formula & symmetry & system & method & result \\
\hline
Ti-Ta compound TiTa$_4$ & R$\bar{3}$m & (0001) in-plane biaxial strain of -3.6%, no out-of-plane cell relaxation & r2SCAN meta-GGA & N(E) within ~0.2 eV of E$_F$ 1.410 states/eV per atom; elastic strain energy 65.10 meV per atom; average in-plane stress (σ$_{xx}$ + σ$_{yy}$)/2 (tensile > 0) -17.57 GPa \\
ZrAuAg2 & Pmm2 & - & HSE06 hybrid DFT & computed energy gap 0.00 eV \\
Mo-Ni-Ga compound MoNiGa & I4mm & - & DFT (PBEsol) & bulk elastic modulus 209 GPa \\
magnesium gold zinc selenide (MgAuZn$_2$Se$_4$) & I$\bar{4}$2m & - & r2SCAN meta-GGA & a 5.630 angstrom; cell length c 12.23 angstrom; density 5.720 g/cm3; mean NN distance 2.479 angstrom; d$_{min}$(Zn–first shell) 2.447 angstrom; longest Zn bond length in the first coordination shell 2.447 angstrom \\